Computed values

At the r2SCAN level, the (100) surface plane of NbO5V (space group No. 62) shows an ionization energy of 8.6 eV.
According to r2SCAN, Ca4O12Sn3Ti (space group No. 2) has a ρ of 5.21 g/cm^3, an E_hull (compound itself excluded from the hull) of 7 meV atom⁻¹ and an E_coh per atom of 5.57 eV/atom.
According to r2SCAN, the (311) surface plane of K4OSn (space group No. 216) has a γ_surf of 0.1 J/m^2.
At the r2SCAN level, CHf3NSn2 (space group No. 11) shows a ρ of 11.20 g/cm^3, an E_coh per atom of 6.36 eV/atom and a total DOS at the Fermi energy of 0.48 per eV per atom.
At the DD-RSH-CAM with spin-orbit coupling level, Zn8In3Ga5O20 (space group P63/mmc) shows a computed energy by which the lowest direct gap exceeds the band gap with the DD-RSH-CAM functional of 0.00 eV.
According to r2SCAN, La2O7Po2 (space group No. 227) has a ρ of 7.64 g/cm^3, an E_hull (compound itself excluded from the hull) of -31 meV atom⁻¹ and an E_coh per atom of 5.21 eV/atom.
At the r2SCAN+rVV10 level, the (010) surface plane of BaC8F3K19N16O (space group No. 8) shows a γ_surf of 0.3 J/m^2.
According to r2SCAN+rVV10, Li2MgGa4Se8 (space group P-4) has a magnetization M of 0.0 μ_B/atom.
According to r2SCAN, the (120) surface of Sc4Os3In (space group Cmmm) has a work function Φ of 4.0 eV.
According to r2SCAN, K3O12P3Yb2 (space group No. 230) (remark: the magnetic order is undecided) has a magnetization M of 0.0 μ_B/atom.
At the r2SCAN level, Sc2Co3Ga (space group P63/mmc) shows a volume per atom of 15 Å3/atom.
At the r2SCAN+rVV10 level, PTl (space group No. 164) shows a bulk modulus B of 33 GPa.
At the HSE06 with spin-orbit coupling where it matters, averaged at 300 K, over all directions level, Al2Te3 (space group No. 36) (carriers: holes) shows an average effective mass of holes with the HSE06 hybrid functional of 0.59 m_e.
At the r2SCAN level, the (22-1) surface plane of Os2P2Th (space group No. 15) shows a γ_surf of 1.3 J/m^2.
According to r2SCAN, the (100) surface plane of KNb5O13 (space group No. 69) has an ionization energy of 6.3 eV.
According to r2SCAN+rVV10, the H_i defect in chalcopyrite AlCuTe2 (remark: in a cell of 8 atoms, sensitive to the k-mesh) has a binding energy of a single interstitial H atom of -1.17 eV.
According to r2SCAN, Li2N9Sc3Zr5 (space group No. 10) has a volume per atom of 11 Å3/atom.
According to r2SCAN, the (001) surface plane of Hf4N5Ti (space group No. 87) has a work function Φ of 2.2 eV.
According to r2SCAN, the (10-10) surface plane of CoFe3Sc2 (space group No. 194) has a work function Φ of 3.4 eV.
At the G0W0@r2SCAN level, CsO8P2Ta (space group No. 147) shows a computed G0W0 band gap of 6.75 eV.
At the r2SCAN level, the V_Cu^× defect in Al4CuNi3 (space group No. 229) (Cu-rich) shows a ΔE_f of 0.3 eV.
At the r2SCAN level, RbAgHfSeS2 (space group P21/m) shows a bulk modulus B of 35 GPa.
At the r2SCAN level, La2S10ScZr4 (space group No. 8) shows a volume per atom of 21 Å3/atom.
At the r2SCAN level, the (112) surface plane of S4SiSn (space group No. 82) shows a γ_surf of 0.4 J/m^2.
According to r2SCAN, MgNaSe2SiTe (space group No. 12) has an E_form of -1.0 eV/atom.
According to HSE06, CuLiLu2Se4 (space group No. 6) (carriers: holes) has a smallest eigenvalue of the HSE06 hole effective mass tensor of 0.43 m_e, a HSE06-calculated hole mass m_h along the highest-mass direction of 0.96 m_e, an assured m*_DOS,h (HSE06) of 0.55 m_e, a p-type Fermi surface complexity factor calculated with the HSE06 hybrid functional of 0.9, an assured valence-band Fermi surface complexity factor N_v*K* from HSE06 of 0.9 and a smallest HSE06 direct gap between the top two valence bands near the band edge of 0.05 eV.
According to r2SCAN, GaLaNi4 (space group No. 65) has a shear modulus of 59 GPa and an E of 155 GPa.
According to r2SCAN, Nb3Rh (space group No. 123) has an E_form of -0.2 eV/atom.
According to r2SCAN+rVV10, Cd2NaTe4Tl (space group No. 121) has a bulk modulus B of 32 GPa.
According to r2SCAN, with faces that a learned potential relaxed and DFT didn't, GdO4V (space group No. 230) has an E_f (5 nm NP, from slabs relaxed by MLIP, not DFT) of -2.994 eV/atom.
According to r2SCAN, Ge2Lu2O7 (space group No. 4) has a magnetization M of 0.0 μ_B/atom.
According to r2SCAN, HfO4Sr2 (space group No. 138) has a computed E_gap of 4.4 eV.